DFT results

Q: What does DFT-r2SCAN give for TiW2In (P4/nmm, #129)?
A: The ΔH_f is -0.03 eV per atom.

Q: What does HSE06+D3 give for In2SiTe (I-42d, #122)?
A: The ΔH_f is -0.07 eV per atom.